Computed values

Compound  Space group  Case  Method  Calculated band gap [eV]
tetragonal KLaTi2O6  P4/mmm  -  GGA-PBEsol  1.80
orthorhombic Ga3AlP4  Amm2  -1.5% biaxial strain in the (001) plane  GW (G0W0@PBE)  2.03